DFT (r2SCAN) gives the (100) surface of Ca2TeO5 (space group C2/c) (Ca-terminated, with 2 O beneath) an offset of occupied surface levels above the VB edge of 0.16 eV and a mean of the two principal surface stresses (tension positive) of 1.4 N/m.